AlF$_3$ in its bulk form [R-3c], etch reaction AlF3(s) + 2 PEt3(g) → AlF3(PEt3)2(g)
functional: r2SCAN+rVV10
overall reaction energy per atom removed: 0.96 eV

surface-fluorinated monoclinic ZrO$_2$(-111) (F coverage: 18.0 atoms/nm²), reaction Zr* + 4 F* + 3 H2(g) → Zr vacancy + ZrH3F(g) + 3 HF(g) at a top Zr atom (originally bonded to 6 F; already out on the surface, 6.4 Å from its lattice site), surface: rebuilt, cell area: 1.33 nm²
functional: ωB97M-V//r2SCAN+rVV10
remark: r2SCAN+rVV10 missed its lab check on which materials etch; the surface has many rebuilt forms, and lower ones may exist; the surface is metastable, as it has a lower form
overall reaction energy per atom removed: 9.25 eV

LaCl3(10-10), reaction La* + 3 Cl* + PF3(g) → La vacancy + LaCl3(PF3)(g) at a top La atom (originally bonded to 8 Cl), 1.96 nm² cell
functional: rev-vdW-DF2//r2SCAN+rVV10
remark: not checked against measurements
overall reaction energy per atom removed: 4.11 eV

SnF$_4$ in its bulk form [I4/mmm], etch reaction SnF4(s) + 3 Htfac(g) → SnF(tfac)3(g) + 3 HF(g) (tfac = trifluoroacetylacetonate)
functional: r2SCAN+rVV10
overall reaction energy per atom removed: 1.68 eV

bulk ScF3 [Pm-3m], etch reaction ScF3(s) + PEt3(g) → ScF3(PEt3)(g)
functional: r2SCAN+rVV10
overall reaction energy per atom removed: 2.27 eV